Simulation summary

| Compound | Symmetry | Case | Theory | Remark | Result |
|---|---|---|---|---|---|
| Fe3Si | Fm-3m | Pt substituting for Fe (next to 4 Fe and 4 Si), 1 in 24 | DFT (r2SCAN) | - | density of states within about 0.4 eV of the Fermi level 0.674 states/eV per atom; spin polarisation near the Fermi level -38.50 %; net spin moment of the cell 51.37 μB; largest spin moment on one atom 2.728 μB |
| intermetallic Ti$_2$CrIr | P4/mmm, no. 123 | substitutional Mn on the Cr site (Mn$_{Cr}$), 25% Mn-doped | DFT-PBEsol | - | density of states within about 0.4 eV of the Fermi level 0.743 states/eV per atom; spin polarisation near the Fermi level -10.67 % |
| hcp Ni | P63/mmc | Ir substituting for Ni, 1 in 36 | DFT (LDA) | - | density of states within about 0.4 eV of the Fermi level 1.709 states/eV per atom; spin polarisation near the Fermi level -58.33 %; largest spin moment on one atom 0.648 μB |
| TiMo3S4Se4 | P3m1 | Cl substituting for S (site 1 of 4), 1 in 16 | HISS | - | density of states within about 0.4 eV of the Fermi level 0.133 states/eV per atom |
| Zr5Ge4 | P63/mcm | Ti substituting for Zr (7-fold site), 1 in 20 | DFT (r2SCAN) | - | density of states within about 0.4 eV of the Fermi level 0.492 states/eV per atom |
| ordered W$_{0.25}$Mo$_{0.75}$ | Pm$\bar{3}$n, no. 223 | neutral W on the Mo site (W$_{Mo}$), supercell of 32 atoms | DFT (r2SCAN) | - | density of states within about 0.4 eV of the Fermi level 0.543 states/eV per atom |
| hafnium titanium zinc nitride (HfTi$_7$Zn$_4$N$_4$) | Aem2, no. 39 | distant dopant pair | r²SCAN+SOC | - | density of states within about 0.4 eV of the Fermi level 0.471 states/eV per atom |
| tantalum molybdenum sulfide (TaMo$_2$S$_6$) | - | two-dimensional crystal | HISS | - | density of states within about 0.4 eV of the Fermi level 0.182 states/eV per atom |
| intermetallic TiPd$_6$Ni | P4/mmm, no. 123 | neutral Pd monovacancy (V$_{Pd}$) (site 2 of 2), supercell of 32 atoms | DFT-PBEsol | doubtful | density of states within about 0.4 eV of the Fermi level 1.157 states/eV per atom; spin polarisation near the Fermi level 0.22 %; largest spin moment on one atom 0.645 μB |
| intermetallic ScMn$_4$Al$_8$ | I4/mmm, no. 139 | - | HISS | - | density of states within about 0.4 eV of the Fermi level 0.274 states/eV per atom |
| YAg7Al5 | C2 | Ga substituting for Al (next to 6 Ag and 4 Al), 1 in 10 | DFT-PBEsol | - | density of states within about 0.4 eV of the Fermi level 0.292 states/eV per atom |
| intermetallic NbPtCu | P$\bar{6}$m2, no. 187 | neutral Pt monovacancy (V$_{Pt}$), supercell of 36 atoms | DFT-PBEsol | - | density of states within about 0.4 eV of the Fermi level 0.547 states/eV per atom |
| magnesium zirconium selenide (MgZr$_4$Se$_8$) | C2/m, no. 12 | substitutional I on the Se site (I$_{Se}$) (site 1 of 3), 1 of 16 replaced | DFT (r2SCAN) | - | density of states within about 0.4 eV of the Fermi level 0.397 states/eV per atom |
| lanthanum platinum hafnium germanide (La$_2$Pt$_3$HfGe$_4$) | C222, no. 21 | - | r²SCAN+SOC | - | density of states within about 0.4 eV of the Fermi level 0.355 states/eV per atom |
| Ba7BiSb2O2 | I4/mmm | neutral H interstitial, 24-atom cell | DFT-PBEsol | - | density of states within about 0.4 eV of the Fermi level 0.301 states/eV per atom |
| Ti6HfCN6 | R3m | O substituting for N (site 6 of 6), 16.7% O | PBEsol+U | - | density of states within about 0.4 eV of the Fermi level 0.422 states/eV per atom |
| HfTi3C2N2 | Pmmm | - | DFT (LDA) | - | density of states within about 0.4 eV of the Fermi level 0.306 states/eV per atom |
| intermetallic Mo$_4$Ni$_3$ | Cmmm, no. 65 | substitutional Cr on the Mo site (Cr$_{Mo}$) (15-fold site), 1 of 16 replaced | DFT (r2SCAN) | doubtful: the cells may be in different spin or electronic states, so their differences needn't come from the stated change | density of states within about 0.4 eV of the Fermi level 0.938 states/eV per atom |
| yttrium zinc rhodium germanide (YZnRhGe$_2$) | I$\bar{4}$m2, no. 119 | neutral Rh monovacancy (V$_{Rh}$), supercell of 25 atoms | DFT (r2SCAN) | - | density of states within about 0.4 eV of the Fermi level 0.355 states/eV per atom |
| barium tin germanide (Ba$_5$SnGe$_2$) | Fmmm, no. 69 | - | r²SCAN+D3(BJ)-ATM | - | density of states within about 0.4 eV of the Fermi level 0.419 states/eV per atom |
| VTaCSi | P$\bar{3}$m1, no. 164 | neutral Ta monovacancy (v$_{Ta}$), supercell of 32 atoms | MS0 | - | density of states within about 0.4 eV of the Fermi level 0.396 states/eV per atom |
| intermetallic RuRh$_4$Pt$_7$ | P$\bar{3}$m1, no. 164 | substitutional Cu on the Pt site (Cu$_{Pt}$) (site 1 of 4), 14.3% Cu-doped | DFT (r2SCAN) | - | density of states within about 0.4 eV of the Fermi level 1.398 states/eV per atom |
| intermetallic NbPd$_{12}$Al$_3$ | P4/mmm, no. 123 | substitutional Zn on the Pd site (Zn$_{Pd}$) (site 2 of 5), 8.33% Zn-doped | WC | - | density of states within about 0.4 eV of the Fermi level 0.241 states/eV per atom |
| UFe8Al4 | C2/m | Al_Fe^0 defect (site 1 of 2), 26-atom cell | DFT (LDA) | doubtful | density of states within about 0.4 eV of the Fermi level 1.209 states/eV per atom; spin polarisation near the Fermi level -16.03 %; net spin moment of the cell 16.66 μB; largest spin moment on one atom 1.657 μB |
| β-diniobium carbide | - | - | DFT (r2SCAN) | - | density of states within about 0.4 eV of the Fermi level 0.438 states/eV per atom |
| intermetallic Ta$_3$Nb$_3$Co$_7$ | R3m, no. 160 | substitutional W on the Ta site (W$_{Ta}$) (16-fold site), 1 of 12 replaced | r²SCAN+SOC | - | density of states within about 0.4 eV of the Fermi level 1.139 states/eV per atom |
| Sc$_3$AsS$_2$ | Immm, no. 71 | neutral As self-interstitial (As$_{i}$), supercell of 30 atoms | DFT (r2SCAN) | - | density of states within about 0.4 eV of the Fermi level 0.408 states/eV per atom |
| intermetallic Sr$_6$ZnIn | C2/m, no. 12 | neutral Sr monovacancy (V$_{Sr}$) (12-fold site), supercell of 32 atoms | DFT-PBEsol | doubtful: the average over energy may be far from the value at the Fermi level itself, and can even change the other way | density of states within about 0.4 eV of the Fermi level 0.971 states/eV per atom |
| Y$_8$SiSe$_3$S$_4$ | R$\bar{3}$m, no. 166 | neutral S monovacancy (V$_{S}$) (site 2 of 2), supercell of 32 atoms | DFT (r2SCAN) | - | density of states within about 0.4 eV of the Fermi level 0.398 states/eV per atom |
| Sc4As2PSe | P2/m | - | DFT (r2SCAN) | - | density of states within about 0.4 eV of the Fermi level 0.273 states/eV per atom |
| intermetallic BaCuZnAl | R3m, no. 160 | - | HISS | - | density of states within about 0.4 eV of the Fermi level 0.428 states/eV per atom |
| ordered Hf$_{0.5}$Zr$_{0.5}$V$_2$ | F$\bar{4}$3m, no. 216 | neutral vanadium monovacancy (v$_{V}$), supercell of 24 atoms | r²SCAN+SOC | - | density of states within about 0.4 eV of the Fermi level 1.687 states/eV per atom |